Computed values

formula & system & functional & remark & shortest bond length Hf-O [Å] & longest bond length Hf-O [Å] & shortest bond length Hf-F [Å] & longest bond length Hf-F [Å] & bond length Hf-F (to the adsorbate) [Å] \\
\hline
F-terminated m-HfO$_2$($\bar{1}$11) (18.3 F nm⁻²) & surface Hf atom (bonded to 3 O and 4 F, and to F of the adsorbate; 2.1 Å below the adsorbate-free surface's top heavy atom) beside intact adsorbed XeF2, adsorbate coverage of 0.76 per nm² & r2SCAN+rVV10 & the surface is metastable, as it has a lower form; a bond of the surface opens & 1.96 & 2.28 & 2.04 & 2.39 & 2.20 \\